When SnI2 (C2/m) is measured, the formation enthalpy is -143.5 kJ/mol (298 K). According to r2SCAN+rVV10, SnI2 in Pnma has a heat of formation of -0.51 eV per atom.
According to r2SCAN+U, KLi2MnF6 in R-3 has a cell volume per atom of 11.9 Å^3/atom.
According to r2SCAN+rVV10, NbI2Br in C2/m has a mass density of 5.53 g/cm³, a ΔE vs. competing phases of 51 meV per atom and a cohesive energy of the solid of 3.53 eV per atom.
According to r2SCAN+U, Cs2CuMnF6 in P42/mnm has a mass density of 5.20 g/cm³ and a ΔE vs. competing phases of 19 meV per atom.
According to PBE, BaB2O3F2 in P321 has a mass density of 4.50 g/cm³, a ΔE vs. competing phases of 55 meV per atom and a cohesive energy of the solid of 6.16 eV per atom.
In experiments on LaMg (ζ), the formation enthalpy is -0.0933 eV/atom. At the r²SCAN level, LaMg in Fd-3m shows a heat of formation of 0.06 eV per atom.
According to PBE, CrFe in P4/mmm has a mass density of 8.06 g/cm³, a ΔE vs. competing phases of 124 meV per atom, a cohesive energy of the solid of 4.39 eV per atom and a density of states at the Fermi level of 1.03 per eV per atom.
According to r²SCAN, Ba2PbWO6 in P21/c has a K_0 of 111 GPa.
At the r2SCAN+rVV10 level, La2OsI2 in P-3m1 shows a calculated electronic band gap of 0.39 eV.
At the PBE level, yttrium oxycyanamide in P-3m1 shows a cell volume per atom of 14.1 Å^3/atom.
At the r²SCAN level, CsAuTeS2 in C2/c shows an ε_elec from r2SCAN of 5.62.
According to r2SCAN+rVV10, YMnBr in P-3m1 has a heat of formation of -1.00 eV per atom.
At the r²SCAN level, antifluorite potassium hexachloroplatinate(IV) shows a K_0 of 17 GPa.
At the PBE level, TiSnO3 in Pnma shows a cell volume per atom of 14.0 Å^3/atom.
According to r²SCAN, ZrCoOsGa in F-43m has a cell volume per atom of 14.8 Å^3/atom.
At the r²SCAN level, Ni2CoAlSe4 in P1 shows a cell volume per atom of 20.9 Å^3/atom.
According to r2SCAN+rVV10, MnCuP in P42/mmc has a calculated E_g (direct) of 0.86 eV.
According to r2SCAN+U+rVV10, Tl2V2HBr5 in C2/m has a calculated electronic band gap of 2.37 eV.
According to PBEsol+DMFT at 600 K with U = 5.2 eV, Ba2FeRuO6 in Fm-3m (u: 5.2, double counting: following, kelvin: 600) has a magnetic-ion PDOS normalized to the total DOS at the poorer DMFT gap edge (0 when the gap is absent or determined by a wide band) of 4 %.
According to HSE06, potassium sulfite in P-3m1 has a calculated electronic band gap of 6.37 eV.
According to r²SCAN, EuIr2P2 in P3_221 has a cell volume per atom of 18.2 Å^3/atom.
At the r2SCAN+rVV10 level, CsMn4As3 in P4/mmm shows a cell volume per atom of 23.1 Å^3/atom.
At the r²SCAN level, Mg2Pt2In in P-3m1 shows a mass density of 9.61 g/cm³, a cohesive energy of the solid of 4.14 eV per atom and a density of states at the Fermi level of 0.40 per eV per atom.
According to r2SCAN+rVV10, CsSbTe2 in R-3m has a calculated electronic band gap of 0.94 eV.